Computed values

Q: What does HSE give for Ba₃Na₂O₄ (space group R3̄m)?
A: The calculated band gap is 3.8 eV.

Q: What does r²SCAN+rVV10 give for chalcopyrite ZnSnP2 (space group I-42d)?
A: The calculated band gap is 1.3 eV.
When ZnSnP2 (I-42d) is measured, the band gap is 1.45 eV (298 K).